xenotime yttrium orthophosphate [I41/amd] by G₀W₀@r2SCAN, before the exciton -> one-shot GW bandgap before subtracting the exciton binding energy 9.25 eV
SrAl2O4 [P21] by G₀W₀@r2SCAN, before the exciton -> one-shot GW bandgap before subtracting the exciton binding energy 7.33 eV